Simulation summary

Q: What does r2SCAN+SOC give for LaLiSTe [R-3m] (+0.75% biaxial strain in the (10-10) plane)?
A: The volume is 28.1 Å³/atom.

Q: What does r²SCAN give for V₆C₃N₂ [C2/m] (using the Ti₆C₃N₂ cell parameters)?
A: The electron-phonon coupling constant λ is 0.726 and the electrons' mean free path at 300 K is 2.312 nm.

Task: estimate the HSE result for MgCuZn₂ [Cmmm] (using the MgAgZn₂ cell parameters).
Answer: density of states within about 0.2 eV of the Fermi level 0.266 states/eV per atom and mean Fermi velocity 11.36 10⁵ m/s

Q: What does HSE give for Mg₃Cu₂Ag₃ [P-62m] (using the Mg₃Pd₂Ag₃ cell parameters)?
A: The calculated band gap is 0.00 eV.